First-principles data

formula  space group  method  formation energy per atom [eV atom⁻¹]
wolframite-type InVO4  P2/c  DFT (r2SCAN)  -2.26
In3AlAs2Sb2  Fmm2  PET-OMAD-S (machine-learned potential)  -0.15
Ni5Cu  P4/mmm  BEEF-vdW  0.02
CrCu8  I4/mmm  DFT (PBEsol)  0.12